Compound, Symmetry, System, Method, Remark, Result
alpha-quartz SiO2, -, "substitutional As on the Si site next to substitutional C on the O site (AsSi–CO), net spin 1 μB at charge 0 and 0 μB at charge -1", DFT-r2SCAN, "it has rearranged away from the named sites; from an extrapolated curve; such barriers missed their lab check, and real ones can be far lower", classical capture barrier from the configuration-coordinate curves (hole capture at charge -1) 2.49 eV
GaAs, -, "substitutional C on the As site next to an As-site vacancy (CAs–VAs), net spin 0 μB at charge +2 and 1 μB at charge +1", DFT-HSE06, "one charge is never the lowest (negative U); such barriers missed their lab check, and real ones can be far lower", classical capture barrier from the configuration-coordinate curves (hole capture at charge +1) 0.00 eV; Marcus capture barrier (hole capture at charge +1) 0.00 eV
AlN, -, "substitutional W on the Al site (WAl), net spin 3 μB at charge 0 and 4 μB at charge -1", HISS, "the spin is unsure; such barriers missed their lab check, and real ones can be far lower", classical capture barrier from the configuration-coordinate curves (electron capture at charge 0) 0.43 eV; Marcus capture barrier (electron capture at charge 0) 0.15 eV
monoclinic HfO2, -, "substitutional Sr on the Hf site next to a Li interstitial (Sr_Hf–Li_i), net spin 0 μB at charge +1 and 1 μB at charge 0", DD-r²SCAN, "one charge is never the lowest (negative U); the carrier changes its orbital on the way; one vibration describes it poorly; the host also self-traps holes; from an extrapolated curve; such barriers missed their lab check, and real ones can be far lower", classical capture barrier from the configuration-coordinate curves (hole capture at charge 0) 1.08 eV; Marcus capture barrier (hole capture at charge 0) 0.29 eV
GaN, -, "substitutional Al on the Ga site next to substitutional P on the N site (AlGa–PN), net spin 1 μB at charge +1 and 0 μB at charge 0", DD-r²SCAN, "the pair isn't bound at some charges; from an extrapolated curve; such barriers missed their lab check, and real ones can be far lower", classical capture barrier from the configuration-coordinate curves (hole capture at charge 0) 0.00 eV; Marcus capture barrier (hole capture at charge 0) 0.00 eV
ordered Hf0.5Zr0.5O2, Pc, "substitutional Ta on the Hf site next to a H interstitial (Ta_Hf–H_i), net spin 0 μB at charge 0 and 1 μB at charge -1, in a metastable form at charge -1", DD-r²SCAN, "from an extrapolated curve; such barriers missed their lab check, and real ones can be far lower", classical capture barrier from the configuration-coordinate curves (electron capture at charge 0) 0.03 eV
InGaZnO4, P2/m, "vacancy of In next to interstitial H, with its cations ordered, on the In site with 6 O neighbours at a mean 2.19 Å, net spin 1 μB at charge -1 and 0 μB at charge -2", DD-r²SCAN, "from an extrapolated curve; such barriers missed their lab check, and real ones can be far lower", classical capture barrier from the configuration-coordinate curves (hole capture at charge -2) 0.16 eV
4H-SiC, -, "substitutional B on the C site next to a C-site vacancy (BC–VC), on the quasi-cubic site of C and the quasi-cubic site of C, net spin 1 μB at charge 0 and 0 μB at charge -1", DD-r²SCAN, "a lower electronic state was found; such barriers missed their lab check, and real ones can be far lower", classical capture barrier from the configuration-coordinate curves (electron capture at charge 0) 0.15 eV; Marcus capture barrier (electron capture at charge 0) 0.11 eV; Marcus capture barrier (hole capture at charge -1) 0.79 eV
ZnO, -, "substitutional Ga on the Zn site next to an O-site vacancy (GaZn–VO), net spin 0 μB at charge +3 and 1 μB at charge +2, in a metastable form at charge +2", DFT-r2SCAN, "one charge is never the lowest (negative U); the pair isn't bound at some charges; such barriers missed their lab check, and real ones can be far lower", classical capture barrier from the configuration-coordinate curves (hole capture at charge +2) 0.01 eV
rutile TiO2, P4_2/mnm, "substitutional Hg on the Ti site (HgTi), net spin 0 μB at charge 0 and 1 μB at charge -1, in a metastable form at charge -1", HISS, "one charge is never the lowest (negative U); the carrier changes its orbital on the way; depends on the cell's size; from an extrapolated curve; such barriers missed their lab check, and real ones can be far lower", classical capture barrier from the configuration-coordinate curves (electron capture at charge 0) 0.03 eV; Marcus capture barrier (electron capture at charge 0) 0.02 eV
Si, -, "substitutional Pt next to substitutional S (PtSi–SSi), net spin 1 μB at charge -1 and 0 μB at charge -2, in a metastable form at charge -1", DFT-r2SCAN, "it has rearranged away from the named sites; one charge is never the lowest (negative U); from an extrapolated curve; such barriers missed their lab check, and real ones can be far lower", classical capture barrier from the configuration-coordinate curves (electron capture at charge -1) 0.25 eV; Marcus capture barrier (electron capture at charge -1) 0.58 eV; classical capture barrier from the configuration-coordinate curves (hole capture at charge -2) 0.06 eV; Marcus capture barrier (hole capture at charge -2) 0.03 eV
GaP, -, "substitutional Sn on the P site (SnP), net spin 1 μB at charge 0 and 0 μB at charge -1", HISS, "from an extrapolated curve; such barriers missed their lab check, and real ones can be far lower", classical capture barrier from the configuration-coordinate curves (electron capture at charge 0) 1.79 eV; classical capture barrier from the configuration-coordinate curves (hole capture at charge -1) 0.27 eV